DFT results

Calculations on a vacancy of N next to interstitial H in BN (F-43m) (charge +1, spin 1/2, about C3v symmetry, nucleus: B with 4 N at 1.56 Å, 3.12 Å from the atom with the most spin, mean of 3 alike) with HSE06 hybrid DFT (remark: in a test radical the isotropic part was over 25% off the all-electron value) yield a boron-11 hyperfine tensor eigenvalue closest to zero of 4.72 MHz, a middle ¹¹B hyperfine tensor eigenvalue (ordered by magnitude) of 5.22 MHz, a largest-magnitude principal value of the ¹¹B hyperfine tensor of 7.04 MHz and a core-polarization contribution to the ¹¹B isotropic hyperfine coupling constant of -0.30 MHz.